First-principles data

compound, space group, case, method, ²⁷Al quadrupolar coupling constant [MHz], ∫(ρ↑ − ρ↓) dV over the atom's Voronoi cell [electrons]
alpha-alumina, R-3c, "vacancy–chlorine defect pair (V_Al–Cl_O), charge -1, spin 1/2, about C1 symmetry, nucleus: Al with 6 O at 1.76 to 2.08 Å, 1.95 Å from the atom with the most spin", r²SCAN on HSE06 geometries, -5.08, -0.006
aluminum nitride (AlN), -, "nitrogen-on-aluminum antisite defect, charge -1, spin 1/2, about Cs symmetry, nucleus: Al with 4 N at 1.87 to 1.95 Å, 2.33 Å from the atom with the most spin, mean of 2 alike", PBEsol on HSE06 geometries, 5.12, 0.019